Formula, Space group, Method, Result
RbLiTeBr4Cl2, "C2, no. 5", PBEsol, Debye temperature Θ_D from the average sound velocity 121.4 K
MgSc2SnO6, "R3, no. 146", r2SCAN, C33 253.6 GPa; C44 84.73 GPa; Poisson's ratio (Hill) 0.290; longitudinal sound velocity v_l (polycrystalline) 7.750 km s⁻¹; shear sound speed (polycrystalline) 4.212 km s⁻¹; Debye temperature Θ_D from the average sound velocity 619.0 K